Simulation summary

Formula & Space group & Functional & Result \\
\hline
Al4Sc2Sr6O15 & C2, #5 & r2SCAN shifted to the HSE06 gap & principal refractive index at 589 nm (axis inclined 24° to c) 1.81; refractive index for 589 nm light polarised parallel to the b-axis 1.81; n (λ = 589 nm, E at 23° to a) 1.83 \\
Y6NiRh5 & Cmmm & r2SCAN & interband ε2 at 3 eV 10; interband ε2 at 5 eV 8.4 \\